r2SCAN meta-GGA gives Cs3AuF6 (C2/m) a ΔE_f of -2.3 eV atom⁻¹.

r2SCAN meta-GGA gives cesium sodium sulfide (CsNaS) (#198) a ΔE_f of -1.2 eV atom⁻¹.

optB86b-vdW gives BiTe₂S (#63) a ΔE_f of -0.1 eV atom⁻¹.

GGA-PBE predicts that the Lu-Pd compound LuPd₃ (#221) has a ΔE_f of -0.9 eV atom⁻¹.

r2SCAN+rVV10 predicts that NbNCl (#59) has a ΔE_f of -1.4 eV atom⁻¹.

r2SCAN+U predicts that lithium cobalt iron fluoride (LiCoFeF₆) (#150) has a ΔE_f of -2.7 eV atom⁻¹.

GGA-PBE predicts that potassium sodium oxide (KNaO) (#70) has a ΔE_f of -1.1 eV atom⁻¹.

r2SCAN meta-GGA predicts that Cu₂O(SeO₄) (#12) has a ΔE_f of -0.7 eV atom⁻¹.

r2SCAN+U predicts that CoICl (#24) has a ΔE_f of -0.7 eV atom⁻¹.

r2SCAN+rVV10 predicts that HgIBr (#36) has a ΔE_f of -0.4 eV atom⁻¹.

r2SCAN meta-GGA predicts that the Th-Rh-Sn compound ThRhSn (#62) has a ΔE_f of -0.9 eV atom⁻¹.

r2SCAN meta-GGA gives cadmium zinc manganese sulfide (CdZn₂MnS₄) (#156) a ΔE_f of -0.9 eV atom⁻¹.

r2SCAN+rVV10 predicts that Pb3Al3SbSi2O14 (P321) has a ΔE_f of -2.5 eV atom⁻¹.

r2SCAN meta-GGA gives niobium oxide (Nb₄O₅) (#137) a ΔE_f of -2.4 eV atom⁻¹.

GGA-PBE gives Cs6Au3Bi (C2/m) a ΔE_f of -0.3 eV atom⁻¹.

r2SCAN+rVV10 gives Cr₂CH₂ (#164) a ΔE_f of -0.1 eV atom⁻¹.

r2SCAN meta-GGA gives manganese vanadium oxide (MnV₂O₆) (#139) a ΔE_f of -2.4 eV atom⁻¹. Measurements on MnV2O6 (C2/m) find a formation enthalpy of -477.9 kcal/mol (powder, 298.15 K, from the elements, solution calorimetry).

r2SCAN meta-GGA gives NaAl₃Ge₂O₉ (#147) a ΔE_f of -2.5 eV atom⁻¹.

r2SCAN meta-GGA gives ZnGaO(PO₄) (#12) a ΔE_f of -2.1 eV atom⁻¹.

r2SCAN+rVV10 predicts that NiWN2 (P63/mmc) has a ΔE_f of -0.4 eV atom⁻¹.

r2SCAN meta-GGA gives Li3BeF5 (Pmn21) a ΔE_f of -3.3 eV atom⁻¹.

r2SCAN meta-GGA gives LaPaN3 (C2/m) a ΔE_f of -1.6 eV atom⁻¹.

r2SCAN+U+rVV10 gives molybdenum chloride (MoCl₄) (#162) a ΔE_f of -1.1 eV atom⁻¹. As measured, MoCl4 (phase not stated) has a formation enthalpy of -114.8 kcal/mol (298 K).

HSE06 hybrid DFT predicts that NaLi2Bi (Fm-3m) has a ΔE_f of -0.6 eV atom⁻¹.

r2SCAN meta-GGA predicts that La2Al3I12Cl3 (R32) has a ΔE_f of -1.4 eV atom⁻¹.

r2SCAN+rVV10 predicts that sodium lithium sulfide (Na₂Li₄S₃) (#129) has a ΔE_f of -1.4 eV atom⁻¹.

r2SCAN meta-GGA predicts that beryllium oxide (BeO) (#58) has a ΔE_f of -3.0 eV atom⁻¹. In the lab, BeO (P63mc) shows a formation enthalpy of -599 kJ/mol (298 K).

r2SCAN meta-GGA gives HoAsSe (#62) a ΔE_f of -1.6 eV atom⁻¹.

r2SCAN meta-GGA predicts that LiBC₂O₄F₂ (#63) has a ΔE_f of -2.0 eV atom⁻¹.

HSEsol predicts that Cs₃PS₃ (#198) has a ΔE_f of -1.1 eV atom⁻¹.

r2SCAN meta-GGA gives niobium cobalt boride (Nb₃Co₅B₂) (#127) a ΔE_f of -0.3 eV atom⁻¹.

r2SCAN meta-GGA gives Zn (#164) a ΔE_f of 0.0 eV atom⁻¹.